We ran PBEsol on In$_2$GaTe$_3$ [C2/m, no. 12] and found that its D(E) averaged from about 0.4 eV below to about 0.4 eV above E$_F$ is 0.414 states/eV per atom. We ran PBEsol on neutral $\mathrm{V_{Al}}$ (next to 11 Al and 1 In) in InAl$_8$ [I4/mmm, no. 139] (periodic cell with 27 atoms) (remark: doubtful) and found that its D(E) averaged from about 0.4 eV below to about 0.4 eV above E$_F$ is 0.393 states/eV per atom. We ran HSE06 on $\mathrm{Ti_{Nb}}$ (6-fold site) in Nb$_3$Si$_2$ [P4/mbm, no. 127] (1/18 substitution) and found that its D(E) averaged from about 0.4 eV below to about 0.4 eV above E$_F$ is 0.431 states/eV per atom. We ran optB88-vdW on TaMoSi [P$\bar{6}$2m, no. 189] and found that its D(E) averaged from about 0.4 eV below to about 0.4 eV above E$_F$ is 0.388 states/eV per atom. We ran HSE06 on $\mathrm{Fe_{In}}$ in Ni$_3$In [Pm$\bar{3}$m, no. 221] (1/8 substitution) and found that its D(E) averaged from about 0.4 eV below to about 0.4 eV above E$_F$ is 0.296 states/eV per atom, its spin polarisation in the vicinity of the Fermi level is -10.88 %, its net magnetic moment of the simulation cell (spin only) is 15.8 Bohr magnetons and its largest local magnetic moment (spin contribution) is 3.523 Bohr magnetons. We ran PBEsol on TaMoAs$_4$ [Cm, no. 8] and found that its D(E) averaged from about 0.4 eV below to about 0.4 eV above E$_F$ is 0.424 states/eV per atom. We ran OFR2 on neutral $\mathrm{Vac_{U}}$ in UVC$_2$ [Pnma, no. 62] (periodic cell with 32 atoms) (remark: doubtful: the average over energy may be far from the value at the Fermi level itself, and can even change the other way) and found that its D(E) averaged from about 0.4 eV below to about 0.4 eV above E$_F$ is 0.911 states/eV per atom. We ran PBEsol on neutral $\mathrm{V_{Se}}$ in Pd$_3$Se [P1, no. 1] (periodic cell with 32 atoms) and found that its D(E) averaged from about 0.4 eV below to about 0.4 eV above E$_F$ is 0.647 states/eV per atom.